Calculated properties

Q: What does r2SCAN meta-GGA give for bulk Si (Fd-3m) containing Zn_Si defects at a site fraction of 0.781% (3.9×10²⁰ cm⁻³) (periodic array of neutral dopants, at the undoped r2SCAN lattice, site symmetry -43m) (remark: not checked against measurements)?
A: The mean nearest-neighbour distance of zinc is 2.371 Å, the Zn off-center displacement is 0.00 Å and the average bond length of the replaced host atom before doping is 2.357 Å.

Q: What does r2SCAN meta-GGA give for an O vacancy with added F near the interface of amorphous Al2O3 on amorphous SiO2 (5.2 Å into the amorphous Al2O3 from interface 1) (remark: one site in one model; a metastable level in HSE06; the glass itself may hold the carrier; the same calculation in HSE06 missed its lab check)?
A: The (0/-1) charge transition level above the VBM of amorphous Al2O3 is 3.73 eV.

Q: What does optB88-vdW//rev-vdW-DF2 give for the reaction Ru(PhEt)(chd)* → Ru(cyclo[C(CHCH3)CHCHCHCHCH])(chd)* + H* on Ru(10-11) (PhEt: ethylbenzene, chd: 1,3-cyclohexadiene) (remark: the same calculation in rev-vdW-DF2 missed its lab check; an adsorbed state has a lower form, perhaps behind a barrier)?
A: The reaction barrier measured from the adsorbed reactant is 0.60 eV.

Task: estimate the PBEsol on rescaled r2SCAN geometries result for a free-standing 1.3 nm thick (110) film of Al3Sc (Pm-3m) (9 atomic layers, both faces Al-terminated, with 4.2 F atoms/nm² adsorbed in an ordered layer on the top face, 300 K, current along [001]) (remark: not checked against measurements).
Answer: width-normalised ballistic conductance for a chemical potential shift of -0.2 eV 9.49 G₀/nm, width-normalised ballistic conductance for a chemical potential shift of -0.1 eV 10.2 G₀/nm, width-normalised ballistic conductance for a chemical potential shift of +0.1 eV 8.75 G₀/nm and width-normalised ballistic conductance for a chemical potential shift of +0.2 eV 8.26 G₀/nm

Q: What does r2SCAN+rVV10 give for the band of the in-plane vibration of H bonded to three Mo (mixed with the up-and-down vibration of H bonded to three Mo; the 3rd highest in wavenumber of 3 such; 2 modes per cell) at the reacting site after the step SiH3* → SiH2* + H* (earlier: SiH4 dissociates at its bond to H) on clean (110) surface of molybdenum (1.1 nm² cell) (remark: such values missed their lab check in r2SCAN+rVV10; the product may have lower forms)?
A: The min. harmonic freq. in the band is 784 cm-1 and the harmonic frequency ω of the band's highest-frequency mode is 807 cm-1.

Task: estimate the HSE06 ΔSCF on r2SCAN+rVV10 geometries result for an N atom (in C11H24HfN3; bonded to 2 C and Hf; N-C 1.45 Å, N-Hf 2.03 Å) of reacted HfCp(NMe2)3 (turned into C11H24HfN3 (with H from the slab, on O)) on β-Si3N4(0001) termination carrying 6.0 OH + 6.0 NH per nm² (coverage 0.67 per nm²) (remark: its lab check passed, but had no case like this; the surface is metastable, as it has a lower form; other products may be lower).
Answer: N 1s core-level binding energy (CLBE, from the surface's pre-adsorption vacuum level, aligned to one measured peak) 402.93 eV and N 1s binding energy shift relative to the substrate peak 0.03 eV

Task: estimate the r2SCAN+rVV10 result for a bilayer of BiTeBr (Te-Bi-Br from the bottom) on BiTeBr (Br-Bi-Te from the bottom) sliding from AcB CaB to AcB AbC stacking (sites lettered from the bottom, anions in capitals) (remark: not checked against measurements).
Answer: lattice constant (fixed at the monolayer value) 4.276 Å, absolute electrostatic potential step across an isolated BiTeBr layer on this lattice 0.798 V, change in the vacuum-to-vacuum electric potential difference, top minus bottom 66.0 mV, reversible 2D polarisation P⊥ (half the absolute change in perpendicular dipole moment per unit area) 0.292 pC/m, interlayer adhesion energy 15.03 meV/Å² and sliding barrier ΔE 22.35 meV per unit cell

Task: estimate the LAK on r2SCAN geometries result for a Ga atom (neighbours O at 1.87, 1.92, 2.02 and 2.12 Å; H at 1.63 Å; nearest metal In at 3.02 Å; 1.63 Å from the defect) at an O vacancy holding one H (charge +1; as H on metal; the missing O was bonded to 1 In and 2 Ga; nearest metals Ga at 1.6 Å, In at 2.5 Å, Ga at 2.8 Å, Ga at 2.8 Å and In at 3.2 Å) in amorphous In-Ga-Zn oxide (In:Ga:Zn = 2:3:1) (remark: such values missed their lab check; a learned potential made the glass; includes a lasting rearrangement of the glass).
Answer: C_Q(⁷¹Ga) -26.9 MHz and quadrupolar asymmetry 0.64

Task: estimate the r2SCAN with HSE06 band edges result for Ce on In's site in InAl3P4 (P-43m) (an ordered alloy) (remark: such peaks were too low in GaN; not checked against measurements).
Answer: peak photon energy emitted if electron capture by the +1 charge state is radiative 1.62 eV

Task: estimate the HISS result for nitrogen vacancy near the interface of (1-100)-oriented GaN with SiO2 (3.3 Å into the GaN from interface 1, total charge +1, reaction: the N vacancy + H2 → 2 H on its cations) (remark: one path at one site in one model; not checked against measurements).
Answer: ΔE‡ (forward) 0.19 eV, energy of the transition state relative to the final state 1.41 eV and energy difference between final and initial states, E_f − Ei -1.22 eV

Q: What does HSE06 hybrid DFT give for the H_i-Sn_C complex in diamond (carbon) (in its lowest form at each charge) (remark: the pair may not be bound)?
A: The relaxation volume of the defect with charge -1, electron chemical potential at the VBM is 21.5 Å^3, the relaxation volume (charge state -1, electron reservoir at the CBM) is 20.7 Å^3, the minimum dE_f/dε over defect orientations for biaxial tensile strain in the (001) plane, q = -1, EF at the VBM is -1219 meV/%, the upper bound over defect orientations of the formation energy change per unit tensile biaxial strain in the (001) plane, charge -1, Fermi level at VBM is -899 meV/%, the rate of change of the formation energy with uniaxial-stress tensile strain along [110], q = -1, Fermi energy at the valence band edge, lowest value over orientations is -742 meV/% and the maximum strain derivative of the defect formation energy over orientations, uniaxial tension along [110], charge state -1, Fermi level at the VBM is -427 meV/%.

Task: estimate the r2SCAN meta-GGA result for an O atom (bonded to 2 In and 2 Ga; 3.05 Å from the defect) at interstitial H (charge -1; as H on metal; nearest metals Ga at 1.8 Å, In at 1.9 Å, Ga at 2.5 Å, Ga at 2.9 Å and Ga at 3.1 Å) in non-crystalline In-Ga oxide of metal composition In:Ga = 2:1 (remark: not checked against measurements; a learned potential made the glass; usually not the lowest form at this charge; without the cell's charged background, about 0.2 eV higher per unit of positive charge; with the core hole its sign may differ).
Answer: initial-state O 1s core-level binding energy shift relative to the O average in the defect-free film 0.23 eV and change in the atom's initial-state O 1s binding energy on introducing the defect -0.09 eV

Task: estimate the r2SCAN meta-GGA result for an In atom (bonded to 6 O; 2.80 Å from the defect) at an O vacancy holding two H (charge 0; as two H on metals; the missing O was bonded to 3 In and 1 Zn; nearest metals In at 2.0 Å, Zn at 2.3 Å, In at 2.5 Å, In at 2.5 Å and Zn at 2.6 Å) in In-Ga-Zn oxide (amorphous, 2:1:3 metal atomic ratio) (remark: not checked against measurements; a learned potential made the glass; with the core hole its sign may differ).
Answer: initial-state In 1s core-level binding energy shift relative to the In average in the defect-free film 0.13 eV and change in the atom's initial-state In 1s binding energy on introducing the defect 0.01 eV

Task: estimate the r2SCAN+rVV10 result for the band of the As-H stretch of AsH2 bonded to Si (the lower in wavenumber of 2 such; one mode per cell) at the reacting site after the step AsH3(g) → AsH2* + H* (at the two atoms of one dimer (bare Si and bare Sn)) on adsorbate-free Si(001)-(2x1) (2.4 nm² cell) (remark: the product may have lower forms).
Answer: harmonic vibrational frequency 2075 cm-1, fundamental frequency in the Morse oscillator model 1982 cm-1 and harmonic wavenumber ν̃ of the deuterated analogue (D instead of H) 1478 cm-1

Q: What does r2SCAN meta-GGA give for a Ga atom (bonded to 4 O at 1.79 to 1.91 Å) (the higher in coupling of 2 such) in non-crystalline In-Ga oxide of metal composition In:Ga = 1:5 (defect-free, quenched sample 3) (remark: such values missed their lab check; a learned potential made the glass)?
A: The C_Q(⁷¹Ga) is 17.9 MHz and the quadrupolar asymmetry is 0.67.

Task: estimate the DD-PBE0 on HSE06 geometries result for the N_O-N_O complex in alpha-quartz germanium dioxide (charge +1, spin 1/2, about C1 symmetry, nucleus: Ge with 3 O at 1.72 to 1.75 Å and 1 N at 1.96 Å, 3.04 Å from the atom with the most spin) (remark: the isotropic part lacks core polarization).
Answer: a_iso(⁷³Ge) 4.50 MHz and anisotropic ⁷³Ge hyperfine coupling constant b (A∥ = a + 2b) -0.63 MHz

Task: estimate the r2SCAN meta-GGA result for an O atom (bonded to 2 Ga and 1 Zn; 2.93 Å from the defect) at an O vacancy holding one H (charge -1; as H on metal; the missing O was bonded to 2 Ga and 1 Zn; nearest metals Ga at 1.5 Å, Ga at 1.6 Å, Zn at 2.0 Å, Ga at 3.5 Å and Zn at 3.5 Å) in In-Ga-Zn oxide (amorphous, 1:3:2 metal atomic ratio) (remark: such values missed their lab check; a learned potential made the glass; metals trap two of the electrons, and in HSE06 such forms are almost never as stable as charge +1).
Answer: ¹⁷O QCC (C_Q) 5.13 MHz and quadrupolar asymmetry 0.36

Q: What does rev-vdW-DF2//r2SCAN+rVV10 give for the reaction N-AlMeCl* + H → N-AlCl* + CH4 (ligand's removal by a hydrogen atom; following N-H* + AlMe2Cl → N-AlMeCl* + CH4; the grafted Al is bonded to one N and one NH2 of the surface) on (NH2 + H)/AlN(10-10) at a coverage of one NH2 on each surface Al and one H on each surface N (0.93 nm² cell) (remark: not checked against measurements)?
A: The energy barrier relative to the adsorbed reactants is 0.64 eV, the transition state energy ETS referenced to the non-interacting reactants is 0.51 eV, the reverse activation barrier Ea,r with respect to the adsorbed products is 2.07 eV and the overall barrier for reaction and desorption, taken as the largest uphill energy difference from any earlier to any later state is 0.64 eV.

Task: estimate the ωB97M-V/C-PCM//B3LYP-D4 result for the aqueous cleavage of the Si-O bond of Si-OH at a corner of the cube Si8O12, whose other corners bear H (a cluster model of SiO2) by water (helped by H3PO4) (3 further explicit waters, etchant at 1 mol/L, associative path) (remark: this method missed its lab check; the change with temperature is unreliable).
Answer: log10 of the per-bond transition state theory rate in s⁻¹ at 80 °C in 1 M etchant -2.0 and log10 of the per-bond transition state theory rate in s⁻¹ at 160 °C in 1 M etchant -1.4

Q: What does harmonic transition-state theory on r2SCAN+rVV10//rev-vdW-DF2 give for the reaction CH3N(C)CHCNC* → CH3N(C)CHC* + CN* on Co(0001) (remark: the same calculation in rev-vdW-DF2 missed its lab check on barriers)?
A: The log10 k_fwd (s⁻¹) at 200 °C is 8.4, the log10 k_fwd (s⁻¹) at 300 °C is 9.3, the log10 k_fwd (s⁻¹) at 400 °C is 9.9 and the log10(k_rev/s⁻¹) at 300 °C, per site at unit coverages is 4.1.

Task: estimate the r2SCAN meta-GGA result for Sb on Ti's site in Ti5Si3 (P63/mcm) (the lowest of the inequivalent sites, rich limits set by the pure elements or spontaneous vacancies, ignoring other compounds) (remark: not checked against measurements).
Answer: heat of solution of bulk antimony at the Ti-rich limit 2.90 eV and heat of solution of bulk antimony at the Si-rich limit 1.59 eV

Q: What does binary-encounter-Bethe (BEB) theory on G0W0 levels//ωB97X-D3(BJ) give for gaseous SeHMe (name: hydrido(methyl)selenium) (remark: this method missed its lab check)?
A: The peak electron-impact total ionization cross section (TICS) is 8.23 Å².

Task: estimate the RPBE at r2SCAN's lattice result for Al on Ga's site next to interstitial Be in wurtzite GaN (P63mc) (charge +2, Cs symmetry) (remark: further local modes may be missing).
Answer: average Be–N bond length over 3 bonds to the defect Be 1.681 Å and average Al–N bond length over 2 bonds to the defect Al 1.844 Å

Task: estimate the HSE06 hybrid DFT result for Cr on In's site in bixbyite In2O3 (Ia-3) (charge +2, spin 1/2, on the In site with 6 O at a mean 2.19 Å, about C2 symmetry, nucleus: In with 6 O at 2.10 to 2.47 Å, 3.46 Å from the atom with the most spin, mean of 2 alike).
Answer: indium-115 quadrupole coupling constant eQV_zz/h -107 MHz, η_EFG 0.69, ∫(ρ↑ − ρ↓) dV over the atom's Voronoi cell 0.002 electrons, local s-channel spin population (PAW-sphere projection) 0.002 electrons, atomic p spin population ρp (PAW sphere) 0.001 electrons and d-orbital spin population in the atom's PAW sphere -0.001 electrons